Q: What does PBEsol give for K6CSe (P-6m2) (remark: doubtful)?
A: The ρ_calc is 1.995 g cm⁻³.

Q: What does r²SCAN+D3(BJ) give for W2S3Se (P-3m1, No. 164) (P-3m1 atomic arrangement with 5% mixed pairs)?
A: The ρ_calc is 8.083 g cm⁻³, the mean nearest-neighbor separation is 2.427 Å, the cell length a is 3.200 Å and the lattice constant c is 25.15 Å.

Q: What does PBEsol give for CsCNTe (Pnma, No. 62)?
A: The ρ_calc is 3.968 g cm⁻³, the mean nearest-neighbor separation is 1.888 Å, the cell length a is 8.370 Å, the unit-cell parameter b is 6.584 Å, the lattice constant c is 8.704 Å and the average first-shell bond length around the Te site is 2.016 Å.

Task: estimate the PBE result for TaNbS5 (Pmm2, No. 25).
Answer: ρ_calc 4.498 g cm⁻³, mean nearest-neighbor separation 2.353 Å, cell length a 4.698 Å, unit-cell parameter b 8.978 Å, lattice constant c 7.601 Å and average first-shell bond length around the S site 2.431 Å

Experimentally, Li3AsO4 (orthorhombic, Pnma) has a density of 3.07 g/cm³.
Q: What does PBEsol give for Li3AsO4 (I4/mmm)?
A: The ρ_calc is 3.981 g cm⁻³, the mean nearest-neighbor separation is 1.906 Å, the cell length a is 3.975 Å, the lattice constant c is 8.433 Å and the average As-site bond length (6 nearest neighbors) is 1.908 Å.

Q: What does PBEsol give for La2ScAlO6 (P4/mmm, No. 123)?
A: The ρ_calc is 6.222 g cm⁻³, the mean nearest-neighbor separation is 2.067 Å, the cell length a is 3.925 Å, the lattice constant c is 7.720 Å and the average Sc-site bond length (6 nearest neighbors) is 1.991 Å.

Task: estimate the PBEsol result for Cs2Mg5Sn3 (I4/mmm, No. 139).
Answer: ρ_calc 4.016 g cm⁻³, mean nearest-neighbor separation 3.129 Å, cell length a 5.035 Å, lattice constant c 24.25 Å and average Cs-site bond length (9 nearest neighbors) 3.933 Å

Q: What does PBE give for Hf2MoNb2N5 (I4mm, No. 107)?
A: The ρ_calc is 10.62 g cm⁻³, the mean nearest-neighbor separation is 2.190 Å, the cell length a is 3.137 Å, the lattice constant c is 22.52 Å and the average Mo-site bond length (6 nearest neighbors) is 2.241 Å.

Q: What does PBE give for Ba4ZnCdSn2 (R-3m, No. 166)?
A: The ρ_calc is 5.317 g cm⁻³, the mean nearest-neighbor separation is 3.625 Å, the cell length a is 5.972 Å, the lattice constant c is 29.25 Å and the average Zn-site bond length (8 nearest neighbors) is 3.635 Å.

In the lab, ZnTe (P63mc) shows a = 4.31, c = 7.09 Å (wurtzite, 298 K). In the lab, ZnTe (F-43m) shows a density of 5.636 g/cm³ (300 K).
Q: What does PBEsol give for wurtzite ZnTe?
A: The ρ_calc is 5.722 g cm⁻³, the mean nearest-neighbor separation is 2.629 Å, the cell length a is 4.285 Å, the lattice constant c is 7.045 Å and the average Zn-site bond length (4 nearest neighbors) is 2.630 Å.

Q: What does PBE give for YLuO3 (R-3c, No. 167)?
A: The ρ_calc is 7.483 g cm⁻³, the mean nearest-neighbor separation is 2.169 Å, the cell length a is 5.804 Å, the lattice constant c is 14.24 Å and the average Lu-site bond length (6 nearest neighbors) is 2.181 Å.

Q: What does PBE give for AgCuGeTe3 (Cm)?
A: The ρ_calc is 5.837 g cm⁻³, the mean nearest-neighbor separation is 2.622 Å, the cell length a is 14.42 Å, the unit-cell parameter b is 4.423 Å, the lattice constant c is 6.180 Å and the β angle of the conventional unit cell is 115.2 degrees.

Q: What does PBEsol give for TiNiAl2 (Pmc21, No. 26)?
A: The ρ_calc is 4.745 g cm⁻³, the mean nearest-neighbor separation is 2.618 Å, the cell length a is 4.312 Å, the unit-cell parameter b is 5.440 Å, the lattice constant c is 4.789 Å and the average Ni-site bond length (12 nearest neighbors) is 2.694 Å.

Q: What does PBEsol give for Al4PSb2As (Pm)?
A: The ρ_calc is 3.768 g cm⁻³, the mean nearest-neighbor separation is 2.470 Å, the cell length a is 5.837 Å, the unit-cell parameter b is 4.147 Å, the lattice constant c is 8.327 Å and the β angle of the conventional unit cell is 90.02 degrees.

In the lab, Au (native gold, Fm-3m) shows a density of 19.3 g/cm³.
Q: What does PBE give for Au (Im-3m, No. 229)?
A: The ρ_calc is 17.87 g cm⁻³, the mean nearest-neighbor separation is 2.875 Å, the cell length a is 3.320 Å and the average Au-site bond length (8 nearest neighbors) is 2.875 Å.

Q: What does LDA give for BaSrTi2O6 (Fm-3m) (+1.5% biaxial strain in the (001) plane)?
A: The ρ_calc is 5.673 g cm⁻³, the mean nearest-neighbor separation is 2.123 Å, the minimum first-shell coordination distance d_min of Ti is 1.937 Å, the longest Ti–X distance (X = first-shell neighbor) is 1.984 Å and the strain component in the direction normal to (001) is -0.912 %.

Task: estimate the PBEsol result for B3NPAs (P3m1, No. 156).
Answer: ρ_calc 4.070 g cm⁻³, mean nearest-neighbor separation 1.799 Å, cell length a 3.083 Å, lattice constant c 7.553 Å and average first-shell bond length around the B site 1.881 Å

Task: estimate the PBE result for GaY3N4 (P-43m).
Answer: ρ_calc 4.899 g cm⁻³, mean nearest-neighbor separation 2.139 Å, cell length a 5.105 Å and average Y-site bond length (4 nearest neighbors) 2.263 Å

Task: estimate the PBE result for SrFeNS2 (P4/mmm).
Answer: ρ_calc 4.295 g cm⁻³, mean nearest-neighbor separation 2.301 Å, cell length a 4.888 Å, lattice constant c 3.586 Å and average S-site bond length (2 nearest neighbors) 2.444 Å

Q: What does PBEsol give for Cs2AuAsCl6 (Fm-3m)?
A: The ρ_calc is 4.593 g cm⁻³, the mean nearest-neighbor separation is 2.745 Å, the cell length a is 10.28 Å and the average Cs-site bond length (12 nearest neighbors) is 3.634 Å.

Q: What does PBE give for TiTaO4 (P-4m2, No. 115)?
A: The ρ_calc is 7.700 g cm⁻³, the mean nearest-neighbor separation is 1.977 Å, the cell length a is 3.489 Å, the lattice constant c is 5.188 Å and the average Ti-site bond length (4 nearest neighbors) is 1.992 Å.

Task: estimate the rev-vdW-DF2 result for Al2Ge2O5 (P-3m1).
Answer: ρ_calc 4.612 g cm⁻³, mean nearest-neighbor separation 2.068 Å, cell length a 2.988 Å, lattice constant c 13.00 Å and average Al-site bond length (3 nearest neighbors) 1.841 Å

Task: estimate the PBEsol result for Sr2HfTiO6 (Amm2, No. 38).
Answer: ρ_calc 6.384 g cm⁻³, mean nearest-neighbor separation 2.072 Å, cell length a 7.920 Å, unit-cell parameter b 5.696 Å, lattice constant c 5.739 Å and average Sr-site bond length (5 nearest neighbors) 2.724 Å

Task: estimate the PBE result for Ga2AlAs2P (I-4m2, No. 119).
Answer: ρ_calc 4.237 g cm⁻³, mean nearest-neighbor separation 2.440 Å, cell length a 4.005 Å, lattice constant c 16.97 Å and average P-site bond length (4 nearest neighbors) 2.412 Å

Task: estimate the rev-vdW-DF2 result for Ge3Ga2S6 (R3m, No. 160).
Answer: ρ_calc 4.112 g cm⁻³, mean nearest-neighbor separation 2.452 Å, cell length a 3.600 Å, lattice constant c 59.33 Å and average first-shell bond length around the S site 2.494 Å

Experiment gives unstrained K2Te (fluorite, Fm-3m) a density of 2.51 g/cm³ (X-ray).
Q: What does PBE give for K2Te (Fm-3m) (+0.5% biaxial strain in the (110) plane)?
A: The ρ_calc is 2.429 g cm⁻³, the mean nearest-neighbor separation is 3.569 Å, the minimum first-shell coordination distance d_min of Te is 3.569 Å, the longest Te–X distance (X = first-shell neighbor) is 3.582 Å and the strain component in the direction normal to (110) is -0.396 %.

Q: What does rev-vdW-DF2 give for Sn2Mo2S7Se (P3m1)?
A: The ρ_calc is 4.936 g cm⁻³, the mean nearest-neighbor separation is 2.517 Å, the cell length a is 3.497 Å, the lattice constant c is 23.27 Å and the average Mo-site bond length (6 nearest neighbors) is 2.471 Å.

Q: What does PBEsol give for CrCuTe2 (P4/mmm, No. 123)?
A: The ρ_calc is 7.355 g cm⁻³, the mean nearest-neighbor separation is 2.754 Å, the cell length a is 3.898 Å, the lattice constant c is 5.509 Å and the average Cr-site bond length (6 nearest neighbors) is 2.756 Å.

Task: estimate the PBE result for PbIn2O4 (Cc).
Answer: ρ_calc 6.085 g cm⁻³, mean nearest-neighbor separation 2.102 Å, cell length a 5.806 Å, unit-cell parameter b 10.41 Å, lattice constant c 9.040 Å and β angle of the conventional unit cell 90.03 degrees

Q: What does rev-vdW-DF2 give for MoWO4 (P-6m2, No. 187)?
A: The ρ_calc is 8.252 g cm⁻³, the mean nearest-neighbor separation is 2.044 Å, the cell length a is 2.825 Å, the lattice constant c is 10.01 Å and the average O-site bond length (3 nearest neighbors) is 2.044 Å.

Task: estimate the r2SCAN result for In3GaAlN5 (R3m, No. 160).
Answer: ρ_calc 6.194 g cm⁻³, mean nearest-neighbor separation 2.009 Å, cell length a 3.372 Å, lattice constant c 41.75 Å and average N-site bond length (4 nearest neighbors) 2.075 Å

Task: estimate the PBEsol result for NaLiAl2S4 (C2221, No. 20).
Answer: ρ_calc 2.031 g cm⁻³, mean nearest-neighbor separation 2.321 Å, cell length a 8.741 Å, unit-cell parameter b 9.207 Å, lattice constant c 8.619 Å and average S-site bond length (2 nearest neighbors) 2.257 Å